DFT results

Task: estimate the the study of doping limits (r²SCAN, against HSE06's band edges) result for ZnIn2GeN4 (space group I-42m).
Answer: p-type Fermi-level pinning energy above the valence-band maximum 1.41 eV and n-type Fermi-level pinning position below the conduction band edge -1.32 eV

Q: What does DFT (r2SCAN) give for Mg8IrAu7Sn8 (space group F-43m)?
A: The shear modulus μ is 32 GPa and the Young's modulus of elasticity is 84 GPa.

Task: estimate the DFT (LDA) result for RbBa4O4 (space group I4/m) (compare: mixture).
Answer: DFT-LDA atomic volume 23.46 Å³ per atom, LDA formation energy -2.415 eV atom⁻¹ and LDA max. site moment 0.00 μB

Q: What does DFT (r2SCAN) give for BaLaPd2 (space group Pbcm)?
A: The Wulff shape elongation is 1.24, the flatness of the equilibrium crystal habit is 1.13, the proportion of the equilibrium particle surface occupied by the dominant facet type is 29 %, the mean specific surface energy of the Wulff polyhedron is 0.62 J/m², the formation energy E_f of 5 nm NPs is -0.575 eV atom⁻¹ and the Wulff crystal sphericity is 0.91.

Task: estimate the DFT (r2SCAN) result for the (01-12) facet of delafossite CuRhO2 (space group R-3m) (on: cation).
Answer: cation-site CO adsorption energy -1.96 eV, cation-site H2O adsorption energy -1.09 eV and relative energy of adsorption ΔE_ad(CO) − ΔE_ad(H2O) at a surface metal or metalloid ion -0.87 eV

Q: What does DFT (r2SCAN) give for V_Ga^× in Hf7AgGa2 (space group P4/mmm) (gallium chemical potential at its upper limit)?
A: The E_f is 3.68 eV.

Q: What does r²SCAN+rVV10 give for Cs2NaAl2AsSe3 (space group Pnma)?
A: The net magnetization is 0.00 μB per atom.

Q: What does DFT (r2SCAN) give for Yb3Ga2Si3O12 (space group Ia-3d)?
A: The D_calc is 7.08 g/cm3, the formation energy with respect to competing phases is 68 meV atom⁻¹, the cohesion energy is 5.91 eV atom⁻¹ and the density of states at the Fermi energy is 0.29 per eV per atom.

Task: estimate the r²SCAN+rVV10 result for Ga3BO6 (space group Pnma).
Answer: average volume per atom 9.1 Å³ per atom

Task: estimate the DFT (r2SCAN) result for the (10-10) facet of molybdenum diboride (MoB2) (space group P63/mmc).
Answer: work function 4.39 eV

Q: What does DFT (r2SCAN) give for MnZr4N5 (space group I4/m)?
A: The net magnetization is 0.00 μB per atom.

Task: estimate the r²SCAN+rVV10 result for TcB6O12 (space group P-1).
Answer: D_calc 3.08 g/cm3, formation energy with respect to competing phases 115 meV atom⁻¹ and cohesion energy 6.37 eV atom⁻¹

Q: What does DFT (r2SCAN) give for Y5Ru3 (space group P4/mmm)?
A: The ΔE_f is -0.33 eV atom⁻¹.

Task: estimate the hybrid DFT (HSE06) result for CuAlI4 (space group P-42c).
Answer: average volume per atom 39.0 Å³ per atom

Task: estimate the r²SCAN+rVV10 result for the (210) facet of KTl5In6Se12 (space group P4/nbm).
Answer: surface energy per unit area 0.39 J/m²

Task: estimate the DFT (r2SCAN) result for La6Cu16InAl6 (space group Fm-3m).
Answer: ΔE_f -0.28 eV atom⁻¹